Calculated properties

orthorhombic Cu4Cd2TiSnSe4Te4 (Amm2, #38) by OFR2 (remark: doubtful: it includes the strain energy of another functional's geometry) → mixing energy relative to Cu2CdSnSe2Te2 and Cu2CdTiSe2Te2 in the Fmm2 structure 2.327 meV/atom